Calculations on HfZrC₂(101̄0) surface in #166 (4.7 Å film) with PET-OMAD-S (machine-learned potential) yield a surface energy of 3.92 J/m2.
With SevenNet-0+D3(BJ) (machine-learned potential), we obtain for ZrOS(001) surface in #198 (8.5 Å film) a surface energy of 1.63 J/m2.